Compound & Symmetry & Case & Theory & Remark & Result & experiment \\
\hline
Co2Ni3Ag & P4/mmm & +1.5% biaxial strain in the (001) plane & r2SCAN meta-GGA & - & ε$_{⊥}$ (normal to the (001) plane) -1.907 % & - \\
LaAlTe$_{2}$ & Pm & uniaxially strained by -3.6% along [001], zero transverse strain & DFT (PBEsol) & - & E$_{strain}$ 14.35 meV per atom; uniaxial stress (tension positive) -4.757 GPa & - \\
Zr5TaIr2 & P-4m2 & - & DFT-LDA & doubtful: it includes the strain energy of another functional's geometry & ΔE$_{f}$ -0.43 eV per atom & - \\
wurtz-stannite Cu$_{2}$ZnSiS$_{4}$ & - & +1.5% equibiaxial strain in (001) & r²SCAN+rVV10 & - & calculated band-gap energy 1.64 eV & unstrained Cu2ZnSiS4 (orthorhombic, wurtzite-derived, Pmn21): band gap = 3.04 eV \\
Sc$_{6}$AlSnC$_{2}$ & Fm$\bar{3}$m & - & HSE06 hybrid DFT & doubtful: it includes the strain energy of another functional's geometry & energy of mixing ΔE$_{mix}$ (reference states: Sc$_{3}$AlC and Sc$_{3}$SnC, both in space group Pm$\bar{3}$m) -17.83 meV per atom & - \\
Ni$_{3}$Sn & Pm$\bar{3}$m & in the Ni$_{3}$Ga lattice & DFT-LDA & - & net magnetic moment μ 0.00 μ_B/atom & - \\
NbSiP & P4/nmm & - & r2SCAN meta-GGA & without LO-TO splitting & top zone-centre optical mode 458 cm^-1 & - \\
ScSbS & P4/nmm & - & DFT (PBEsol) & - & ΔE$_{f}$ -1.29 eV per atom & - \\